Within DFT (r2SCAN), hexagonal ScRu$_{6}$P$_{4}$ in P$\bar{6}$m2 is found to have a resistivity ρ$_{a}$ at T = 300 K of 98 uOhm cm and an electrical resistivity along the c axis at 300 K of 24 uOhm cm.
Within r2SCAN + SOC, free holes in monoclinic AuS in C2/m (remark: The undoped crystal's own electrons and holes change the coefficient by 10 μV/K or more up to 10¹⁸ per cm³ at 600 K and up to 10¹⁹ at 900 K, and the second set's often at heavier doping and lower temperature too. Those values, of which some even have their sign reversed, hang on the gap, and on giving electrons and holes the same relaxation time. r2SCAN usually makes a gap too narrow. HSE06 gives these bands a gap of 1.00 eV) is found to have a S at carrier concentration 1e+18 cm⁻³ and T = 600 K of 297 uV/K, a S at carrier concentration 1e+19 cm⁻³ and T = 600 K of 453 uV/K, a S at carrier concentration 1e+20 cm⁻³ and T = 600 K of 266 uV/K and a S at carrier concentration 1e+21 cm⁻³ and T = 600 K of 112 uV/K.
Within r2SCAN+U+rVV10, tetragonal K$_{4}$W$_{2}$OCl$_{10}$ in I4/mmm is found to have a heat of formation of -1.8 eV atom⁻¹.
rhombohedral Y$_{3}$RuO$_{6}$ in R$\bar{3}$ (at a temperature of 300 K) was studied in DFT (r2SCAN), where its wavenumber below which vibrational modes carry 50% of the heat current equals 62 1/cm and its wavenumber below which vibrational modes carry 90% of the heat current equals 171 1/cm.